α-cristobalite SiO2(101) slab bearing 4.9 single silanols (≡Si-OH) per square nanometer of surface, band of the Si-O stretch of O bonded to Hf and Si (mixed with the Hf-O stretch of O bonded to Hf and Si; one mode per cell) at the reacting site before the step O-HfCl3* + HCOOH → O-HfCl2(O2CH)* + HCl (earlier: HfCl4 binds at O-H and loses Cl as HCl), supercell cross-section 1.6 nm² by PBEsol (remark: such values missed their lab check in r2SCAN+rVV10) => ω_harm 1010 1/cm
amorphous Al2O3 surface carrying 7.2 × 10¹⁴ OH/cm², band of the O-H stretch of OH bonded to Al and Hf (one mode per cell) at the reacting site after the step O-H* + HfCl4 → O-HfCl3* + HCl, supercell cross-section 1.1 nm² by r2SCAN+rVV10 (remark: such values missed their lab check in r2SCAN+rVV10; one small patch, and a learned potential made the glass; other bonds also changed, which the equation doesn't show; the product may have lower forms) => ω_harm 3829 1/cm, ν_anh (Morse estimate) 3643 1/cm, harmonic frequency with H replaced by D 2788 1/cm